PBE gives SnGe2CSi8 in P1 a DOS near E_F (about ±0.4 eV) of 0.083 states/eV per atom.

PBEsol gives CuRh2S4 in I41/amd (remark: doubtful) a DOS near E_F (about ±0.4 eV) of 0.477 states/eV per atom.

r2SCAN gives phosphorus at the carbon position (PC) (site 1 of 2) in C4GeSi5 in I-4m2, No. 119 (25% P doping) a DOS near E_F (about ±0.4 eV) of 0.098 states/eV per atom.

WC predicts that the neutral oxygen interstitial (O_i) in C2NbTa in R-3m, No. 166 (28 atoms/cell) has a DOS near E_F (about ±0.4 eV) of 0.315 states/eV per atom.

PBE predicts that the neutral hydrogen interstitial (H_i) in CNTi3W in Imm2, No. 44 (30 atoms/cell) has a DOS near E_F (about ±0.4 eV) of 0.523 states/eV per atom.

PBE+D3(BJ) gives tantalum at the tungsten position (TaW) in NbS2Se2W in P3m1, No. 156 (substituted fraction x = 1/4) (remark: doubtful) a DOS near E_F (about ±0.4 eV) of 0.491 states/eV per atom.

optB86b-vdW predicts that Ge2Si6Ti5W3 in Pmm2, No. 25 has a DOS near E_F (about ±0.4 eV) of 0.521 states/eV per atom.

PBEsol gives a neutral vacant aluminum site (VAl) (site 1 of 4) in Al4C5HfZr in R3m, No. 160 (33 atoms/cell) a DOS near E_F (about ±0.4 eV) of 0.273 states/eV per atom.

PBE predicts that CoSiTi in Pnma, No. 62 has a DOS near E_F (about ±0.4 eV) of 0.794 states/eV per atom.

LAK predicts that C5Hf3Zr2 in R-3m, No. 166 has a DOS near E_F (about ±0.4 eV) of 0.126 states/eV per atom.

r2SCAN predicts that cadmium at the iridium position (CdIr) in CrB-type IrTh (substituted fraction x = 1/12) (remark: doubtful: the average over energy may be far from the value at the Fermi level itself, and can even change the other way) has a DOS near E_F (about ±0.4 eV) of 0.579 states/eV per atom.

r2SCAN gives P substituting for C (site 3 of 4) in SnGe7C4 in P3m1 (25% P) a DOS near E_F (about ±0.4 eV) of 0.252 states/eV per atom.

LDA predicts that Tl3Zn in Imm2, No. 44 has a DOS near E_F (about ±0.4 eV) of 0.431 states/eV per atom, a Drude ħω_p (rms average over x, y and z) of 6.882 eV and a ρ × λ (directional average) of 11.63 10⁻¹⁶ Ω m².

PBEsol predicts that NbPt2SSe7Ta in Pm, No. 6 has a DOS near E_F (about ±0.4 eV) of 0.390 states/eV per atom.

PBEsol gives C3InNb4 in P6_3/mmc, No. 194 a DOS near E_F (about ±0.4 eV) of 0.271 states/eV per atom.

r2SCAN predicts that arsenic at the germanium position (AsGe) (next to 3 Ge and 1 Sn) in Ge2Sn in P3m1, No. 156 (substituted fraction x = 1/16) has a DOS near E_F (about ±0.4 eV) of 0.115 states/eV per atom.

r2SCAN predicts that niggliite (PtSn) has a DOS near E_F (about ±0.4 eV) of 0.362 states/eV per atom.

revTPSS predicts that a neutral Tl-on-Pd antisite (12-fold site) in Pd5TlAs in P4/mmm (28-atom cell) has a DOS near E_F (about ±0.4 eV) of 0.301 states/eV per atom.

vdW-DF-C09 predicts that cadmium oxide (CdO) in Fm-3m, No. 225 has a DOS near E_F (about ±0.4 eV) of 0.053 states/eV per atom.

PBE+D3(BJ) predicts that vanadium at the tungsten position (next to 3 S and 3 Se) in Nb2S5Se3W2 in P3m1, No. 156 (12.5% V doping) has a DOS near E_F (about ±0.4 eV) of 0.441 states/eV per atom.

r2SCAN gives CoO2Sn in R-3m, No. 166 a DOS near E_F (about ±0.4 eV) of 0.183 states/eV per atom.

PBE predicts that CoNi2Si6 in P-3m1 has a DOS near E_F (about ±0.4 eV) of 0.190 states/eV per atom.

PBEsol predicts that NaCl-type yttrium phosphide has a DOS near E_F (about ±0.4 eV) of 0.116 states/eV per atom.

PBEsol predicts that Cr2O4V in Fd-3m, No. 227 has a DOS near E_F (about ±0.4 eV) of 0.507 states/eV per atom, a spin polarization near the Fermi level of 53.48 % and a maximum spin magnetic moment on a single atom of 2.868 μ_B.